Simulation summary

When tetragonal ordered HgS0.8Te0.2 in I-4m2 is calculated with r2SCAN, the calculated density is 7.523 g cm⁻³, the mean NN distance is 2.603 Å, the a-axis length is 4.308 Å, the c lattice constant is 29.94 Å and the average Hg-site bond length (4 nearest neighbors) is 2.626 Å. When monoclinic Hg2CdSeTe2 in Cm is calculated with PET-OMat-S (machine-learned potential), the Voigt–Reuss–Hill shear modulus is 13.88 GPa, the Hill-averaged Young's modulus is 36.93 GPa, the isotropic Poisson ratio (VRH) is 0.330, the polycrystalline longitudinal elastic wave velocity v_l is 2.844 km/s, the speed of sound (shear waves, polycrystal) is 1.431 km/s and the elastic Debye temperature θ_D is 146.6 K. We ran r2SCAN on La2CuGe in Fm-3m and found that its DOS within ~0.2 eV of E_F is 0.888 states/eV per atom, its avg. Fermi velocity v_F is 2.713 10⁵ m/s, its direction-averaged Drude plasma frequency is 3.199 eV and its mean ρ_0 × λ over crystal directions is 19.24 10⁻¹⁶ Ω m². We ran HSE12s on cubic Al4SbBi3 in P-43m and found that its K_0 is 49 GPa. When monoclinic KAgAsCl6 in C2 is calculated with r2SCAN, the heat of formation is -1.0 eV/atom. We ran HSE06 on monoclinic Mg6S5Se in C2/m and found that its calculated bandgap energy is 3.5 eV. We ran PET-OMat-S (machine-learned potential) on cubic CdYAuGa in F-43m and found that its Voigt–Reuss–Hill shear modulus is 17.33 GPa, its Hill-averaged Young's modulus is 48.17 GPa, its C11 is 83.54 GPa, its C12 is 67.55 GPa, its C44 is 28.90 GPa and its isotropic Poisson ratio (VRH) is 0.390. When tetragonal LuZnAsO in P4/nmm is calculated with PBEsol, the volume per atom is 16 A^3/atom. When Ba2GaNbO6 in Fm-3m is calculated with LDA, the volume per atom is 13 A^3/atom. We ran PBEsol on monoclinic ordered YAl0.5In0.5O3 in Cm (remark: doubtful) and found that its directionally averaged hole effective mass (harmonic mean) is 2.425 m_e. When InAlS3 in R3c (-4.5% uniaxial strain along [0001], other dimensions held) is calculated with PET-OMat-S (machine-learned potential), the total energy per atom referenced to zero strain is 15.94 meV atom⁻¹ and the axial stress under uniaxial loading (tensile positive) is -5.883 GPa. We ran sX-LDA on tetragonal ordered BeSe0.4Te0.6 in I-4m2 and found that its conduction-band effective mass is 0.39 m_e. We ran r2SCAN on VMoGe4 in Cmmm and found that its DOS within ~0.2 eV of E_F is 0.389 states/eV per atom, its direction-averaged Drude plasma frequency is 3.617 eV and its mean ρ_0 × λ over crystal directions is 16.92 10⁻¹⁶ Ω m². We ran r2SCAN on tetragonal Ca2AgAl7 in P-4m2 (fixed La2AgAl7 cell) and found that its electrical resistivity at 300 K is 20 μΩ-cm. We ran PBEsol on rhombohedral MgCN2 in R-3m ((11-20) plane strained biaxially by +2%) and found that its calculated bandgap energy is 3.5 eV. When monoclinic CsKCd2SPo2 in Cm is calculated with TM (remark: doubtful: it includes the strain energy of another functional's geometry), the heat of formation is -0.7 eV/atom. We ran r2SCAN+SOC on hexagonal NaAcSbH in P-6m2 (+2% [0001] uniaxial strain, lateral dimensions fixed) and found that its calculated bandgap energy is 1.2 eV. We ran r2SCAN on rhombohedral Pb3GeSi10 in R3m (fixed Sn3GeSi10 cell) and found that its mean NN distance is 2.386 Å and its average Pb-site bond length (4 nearest neighbors) is 2.613 Å. We ran r2SCAN on tetragonal ZnAl2SiN4 in I-42m (fixed ZnAl2GeN4 cell) and found that its lowest ω_opt(Γ) (< 0 if imaginary) is 206.7 1/cm, its direction-averaged optical dielectric constant is 4.661, its directionally averaged long-wavelength refractive index is 2.159 and its birefringence (n_e − n_o) is -0.024. We ran rev-vdW-DF2 on rhombohedral SrSn2N2 in R-3m and found that its K_0 is 42 GPa. We ran r2SCAN on cubic NbSn in P2_13 and found that its volume per atom is 20 A^3/atom. We ran PBEsol on hexagonal AgBaAs in P-6m2 and found that its C33 is 80.37 GPa, its C44 is 23.72 GPa, its isotropic Poisson ratio (VRH) is 0.256, its polycrystalline longitudinal elastic wave velocity v_l is 3.773 km/s, its speed of sound (shear waves, polycrystal) is 2.162 km/s and its elastic Debye temperature θ_D is 238.8 K. When orthorhombic Nb2CSi in Imm2 is calculated with PET-MAD-S 1.6 (machine-learned potential), the lowest ω_opt(Γ) (< 0 if imaginary) is 163.8 1/cm. We ran r2SCAN on OsNi5 in Cmmm (remark: without LO-TO splitting) and found that its ω_max(Γ) is 280 1/cm. When orthorhombic Mg3Se2Te in Imm2 is calculated with r2SCAN (remark: without LO-TO splitting), the ω_max(Γ) is 294 1/cm. We ran HSE06 on LuNi2B2C in I4/mmm and found that its volume per atom is 10 A^3/atom. When AuAg4In3 in P-6m2 is calculated with r2SCAN, the volume per atom is 20 A^3/atom. When orthorhombic CrAlS3 in Cmc2_1 is calculated with LDA, the maximum site-projected spin moment is 2.695 μB and the directionally averaged hole effective mass (harmonic mean) is 1.564 m_e. We ran HSE06 on monoclinic Cu2CdGeSe3Te in Cm and found that its calculated E_g^dir is 0.807 eV. When tetragonal YGaN2 in I-42d is calculated with r2SCAN, the directionally averaged hole effective mass (harmonic mean) is 1.092 m_e. When Hg2As3P in Pc is calculated with r2SCAN, the mean P–neighbor distance (2 nearest neighbors) is 2.332 Å and the mean As–neighbor distance (2 nearest neighbors) is 2.394 Å. When Ag2CdGeTe4 in I-4 is calculated with GAM, the heat of formation is -0.2 eV/atom.